{"compound": "FLa4P3", "space_group": "Cmmm", "method": "DFT (r2SCAN)", "lattice constant a [Å]": 8.369, "lattice constant b [Å]": 11.76, "lattice constant c [Å]": 4.200}
{"compound": "Cd4HgO5", "space_group": "I4/m", "method": "DFT (r2SCAN)", "lattice constant a [Å]": 7.543, "lattice constant c [Å]": 4.730, "density [g/cm³]": 9.011, "mean distance to the nearest neighbour [Å]": 2.336, "shortest distance between two atoms [Å]": 2.329}